Computed values

Sn4P5N3 in R3 by r²SCAN (remark: doubtful) => energy of mixing from SnN2 and SnP2 in the Pa-3 structure 78.29 meV/atom
Sn4P7N in R3 by GGA-PBEsol (remark: doubtful: the cell and its end members may not have kept one structure) => energy of mixing from SnN2 and SnP2 in the Pa-3 structure 49.08 meV/atom
Sn2PN3 in P21 by r²SCAN (remark: doubtful: the cell and its end members may not have kept one structure) => energy of mixing from SnN2 and SnP2 in the Pa-3 structure 147.9 meV/atom